Computed values

| Formula | Space group | Functional | Remark | Formation energy [eV/atom] | lab value |
|---|---|---|---|---|---|
| Cs2AgInCl6 double perovskite | - | PET-MAD-S 1.6 (machine-learned potential) | - | -1.69 | - |
| K2PtSeS | C2/c | rev-vdW-DF2 | - | -0.98 | - |
| Sn4CdS3Se2 | I4mm | SevenNet-0 (machine-learned potential) | - | -0.44 | - |
| AuC4N3 | Ima2 | rVV10 | - | 0.44 | - |
| cotunnite-type CaF2 | - | MS-PBEl | - | -3.80 | CaF2 (fluorite, Fm-3m): formation enthalpy -1219.6 kJ/mol, or -4.2134 eV/atom (298.15 K) |
| IrPdGeSi | Pmn2_1 | DFT (r2SCAN) | - | -0.54 | - |
| MgYPdAu | F-43m | DFT-LDA | - | -0.80 | - |
| Zr4CN2 | I4/mmm | rev-vdW-DF2 | - | -1.48 | - |
| ScHfC2 | P6_3/mmc | DFT (r2SCAN) | - | -0.74 | - |
| Cd3SSeTe | Imm2 | rev-vdW-DF2 | - | -0.52 | - |
| CuIn3P2S2 | P-4m2 | DFT (PBEsol) | - | -0.35 | - |
| HfWMo2Te8 | C2 | vdW-DF-cx | doubtful: it includes the strain energy of another functional's geometry | -0.24 | - |
| ordered Y3ZnAl0.5In1.5 | I4mm | r²SCAN+SOC | - | -0.53 | - |
| RbCa2TaO5 | Immm | mBEEF | - | -3.01 | - |
| Mn3Fe | Pm-3m | r²SCAN+rVV10 | - | 0.54 | - |
| MgAgBi | P4/nmm | DFT-LDA | doubtful: it includes the strain energy of another functional's geometry | -0.14 | - |
| Mo3Ni | Pm-3n | SOGGA | - | 0.03 | - |
| ordered Al0.25In0.25Ga0.5P0.75As0.25 | Cm | hybrid DFT (HSE06) | - | -0.50 | - |
| ordered InP0.8As0.2 | I-4 | PET-OMat-S (machine-learned potential) | - | -0.23 | - |
| B3Al3P2Sb4 | P3m1 | DFT-LDA | doubtful: it includes the strain energy of another functional's geometry | 0.22 | - |
| ordered Ag2Si0.5Ge0.5Se3 | Cm | PET-OMat-S (machine-learned potential) | - | -0.22 | - |
| AcZn2PN4 | I-42m | PBEsol+SOC | doubtful: it includes the strain energy of another functional's geometry | -0.77 | - |
| LaRuZn | P-6m2 | optB88-vdW | - | -0.21 | - |
| ordered In0.8Ga0.2P0.8As0.2 | Imm2 | PET-OMat-S (machine-learned potential) | - | -0.25 | - |
| ordered Cd0.6Zn0.4S0.2Te0.8 | Cm | PET-MAD-S 1.6 (machine-learned potential) | - | -0.63 | - |
| Lu4CS2 | Cmmm | hybrid DFT (HSE06) | - | -1.39 | - |
| Ca3MgCdAl | I4/mmm | PET-MAD-S 1.6 (machine-learned potential) | - | -0.21 | - |
| HgZnSe2 | Cm | MS-B86bl | doubtful: it includes the strain energy of another functional's geometry | -0.39 | - |
| ordered Hf0.25Zr0.75S0.25Te1.75 | P3m1 | r²SCAN+rVV10 | - | -1.14 | - |
| B3N2P | I-4m2 | GAM | - | -0.17 | - |
| BaPO3 | C2/m | DFT (PBEsol) | doubtful: it relaxed to a cell whose proportions differ from the given one's by over 8% | -2.12 | - |
| ordered MgAl0.75Ga0.25AsO | P1 | hybrid DFT (HSE06) | - | -1.50 | - |